Task: estimate the SevenNet-0 (machine-learned potential) result for AlCoRhNi (Pmmm).
Answer: formation energy from the elements -0.41 eV/atom

Q: What does DFT-PBEsol give for ordered ZnS₀.₂Te₀.₈ (I-4m2)?
A: The formation energy from the elements is -0.45 eV/atom.

Task: estimate the r²SCAN+rVV10 result for CdZnIn₄O₈ (R3m).
Answer: formation energy from the elements -1.74 eV/atom

Task: estimate the DFT-PBEsol result for Cs₂PdS₂ (Immm).
Answer: formation energy from the elements -0.95 eV/atom

Q: What does MACE-MPA-0 (machine-learned potential) give for TaTiN (P4/nmm)?
A: The formation energy from the elements is -0.85 eV/atom.

Q: What does rSCAN give for VB (I4₁/amd) (remark: doubtful: it includes the strain energy of another functional's geometry)?
A: The formation energy from the elements is -0.91 eV/atom.
Measurements on VB (Cmcm) find a formation enthalpy of -138.49 kJ/mol, or -0.71768 eV/atom (298 K).

Q: What does DFT-PBEsol give for TaGe₂ (P4/nmm)?
A: The formation energy from the elements is -0.21 eV/atom.

Q: What does DFT-PBEsol give for TiPtAl₅ (P4/mmm)?
A: The formation energy from the elements is -0.53 eV/atom.

Task: estimate the MACE-MPA-0 (machine-learned potential) result for BaSiTeO₆ (P-6c2).
Answer: formation energy from the elements -2.28 eV/atom

Q: What does rSCAN give for ordered Sn₀.₁₂₅Ge₀.₈₇₅ (Pmm2) (remark: doubtful: it includes the strain energy of another functional's geometry)?
A: The formation energy from the elements is 0.03 eV/atom.

Task: estimate the hybrid DFT (HSE06) result for BaAg₃Ge (I4mm).
Answer: formation energy from the elements -0.24 eV/atom

Task: estimate the r²SCAN+rVV10 result for TaNi₅ (Cmmm).
Answer: formation energy from the elements -0.20 eV/atom

Q: What does DFT-PBEsol give for Ag₈CuNi (Cmmm)?
A: The formation energy from the elements is 0.07 eV/atom.

Task: estimate the hybrid DFT (HSE06) result for LaNiO4 (P-1).
Answer: formation energy from the elements -1.81 eV/atom

Task: estimate the AM05 result for CrCo₂ (Immm) (remark: doubtful: it includes the strain energy of another functional's geometry).
Answer: formation energy from the elements 0.03 eV/atom

Q: What does DFT-PBEsol give for Pb4SSe2Te (Cmmm)?
A: The formation energy from the elements is -0.49 eV/atom.

Task: estimate the PET-OMAD-S (machine-learned potential) result for Pb4SnS5 (I4/mmm).
Answer: formation energy from the elements -0.53 eV/atom

Q: What does BEEF-vdW give for Ru₂Si (P-62m)?
A: The formation energy from the elements is -0.32 eV/atom.

Q: What does DFT-PBEsol give for ordered AlP₀.₆As₀.₄ (Imm2)?
A: The formation energy from the elements is -0.51 eV/atom.

Q: What does DFT-PBEsol give for Ta₃HfC₄ (Pmmm)?
A: The formation energy from the elements is -0.78 eV/atom.

Task: estimate the hybrid DFT (HSE06) result for Hg₃Mg₂Zn₂Se₇ (P1).
Answer: formation energy from the elements -0.78 eV/atom

Task: estimate the DFT-PBEsol result for RuRh₃ (P4/mmm).
Answer: formation energy from the elements 0.01 eV/atom

Task: estimate the DFT (LDA) result for ZrAgAl₂ (P4/mmm).
Answer: formation energy from the elements -0.43 eV/atom

Q: What does PET-OMat-S (machine-learned potential) give for Fe7Ga (Fm-3m)?
A: The formation energy from the elements is 0.03 eV/atom.